Calculated properties

* Ba3SrF8 in Pm-3m: LDA (remark: doubtful: it includes the strain energy of another functional's geometry) energy relative to the composition-weighted average of BaF₂ and SrF₂ in their Fm3̄m forms 10.77 meV atom⁻¹